Simulation summary

With r²SCAN+rVV10, we obtain for As2Cu5GeMn2 (space group I4/mmm, No. 139) a largest atomic magnetic moment of 3.85 Bohr magnetons, a μ_0M_s of 0.00 T, an absolute value of the spin polarization at E_F of 0.0 % and an energy by which FM order is favored over the best competing order of -123.3 meV per magnetic atom.